Simulation summary

At the r2SCAN+U level, GdCr3(BO3)4 (space group R32) shows a mean Bader basin volume (Gd) of 14.6 Å³, a mean Bader basin volume (Cr) of 7.7 Å³, a mean Bader basin volume (B) of 1.4 Å³ and a mean Bader basin volume (O) of 12.7 Å³.
At the r²SCAN level, ordered Sr₀.₇₅Ca₀.₂₅Zn (space group P4/mmm) shows a mean Bader basin volume (Sr) of 22.0 Å³, a mean Bader basin volume (Ca) of 15.8 Å³ and a mean Bader basin volume (Zn) of 35.7 Å³.